Simulation summary

[TM] SnSe2 (tin selenide) in I4/mmm (remark: doubtful): electronic density of states near the Fermi level (within about 0.2 eV) = 0.673 states/eV per atom
[DD-RSH-CAM] Bi2O2Se in I4/mmm, ε = +1.5% along [001], all other strain components zero: computed Eg = 1.12 eV
[r²SCAN] VHfCN in I41md: computed Eg = 0.00 eV
[PET-OMat-S (machine-learned potential)] HfNb2VN4 in P3m1 (remark: without LO-TO splitting): highest Γ-point phonon frequency = 651 cm-1
[evGW@r²SCAN] Rb2Na2HgAs2 (rubidium sodium mercury arsenide) in R-3m: computed lowest direct band-gap energy E_dir = 1.826 eV
[HSE06+BSE] CaBiSbF8 in Cm: binding energy Eb of the lowest-energy direct exciton = 1.330 eV, lowest bright exciton energy = 4.883 eV, BSE refractive index at 589 nm = 1.825
[LDA] La2NiGa intermetallic in P4/mmm: computed Eg = 0.00 eV
[PBEsol] SrRhGa in P4/nmm, +0.75% biaxial strain in the (001) plane: lowest zone-centre optic mode frequency (negative when imaginary) = 93.16 cm-1
[HSE06] CaPdGa2Ge (calcium palladium gallium germanide) in I4mm: elastic constant C33 = 159.4 GPa, elastic constant C44 = 37.87 GPa, ν_VRH = 0.295, polycrystalline longitudinal sound velocity = 4.601 km s⁻¹, polycrystalline transverse sound velocity = 2.479 km s⁻¹, Debye temperature (elastic) = 307.8 K
[LAK] Al4N3P in Pm (remark: doubtful: it includes the strain energy of another functional's geometry): ΔEf = -1.13 eV per atom
[PBEsol] Ca2GaSn intermetallic in P4/mmm: lowest zone-centre optic mode frequency (negative when imaginary) = 30.84 cm-1
[SG4] TaPd in P4/mmm: electronic density of states near the Fermi level (within about 0.4 eV) = 0.691 states/eV per atom